[r²SCAN+rVV10] RuO4 on the bare InP(110) surface, molecular adsorption, coverage 0.68 nm⁻² (remark: partly dissociated, with a bond stretched by over 18%; at best metastable, as a reacted form is lower in r2SCAN+rVV10): shortest bond from adsorbate O to surface In = 2.17 Å, shortest bond from adsorbate O to surface P = 1.58 Å, largest change in Ru-O bond length on adsorption = 0.418 Å